formula & space group & system & method & long-wave refractive index by independent particles & long-wave birefringence by independent particles & measured \\
\hline
Pb4Zr3TiO12 & Pm & gap: HSE06, wavelength: 589, thickness: 500 & r2SCAN with independent particles and HSE06's gap, at long wavelengths & 2.32 & 0.045 & - \\
zincblende AlSb & - & gap: HSE06, wavelength: 775, thickness: 500 & r2SCAN with independent particles and HSE06's gap, at long wavelengths & 3.12 & 0.000 & refractive index 3.4 (approximate) \\
BaSr7Ac8Ga8Ti8O48 & F-43m & gap: own, wavelength: 266, thickness: 500 & r2SCAN with independent particles and PBE0's gap, at long wavelengths & 2.04 & 0.000 & - \\
rhombohedral LiBO2 & R-3m & gap: HSE06, wavelength: 589, thickness: 500 & r2SCAN with independent particles and HSE06's gap, at long wavelengths & 1.58 & 0.260 & - \\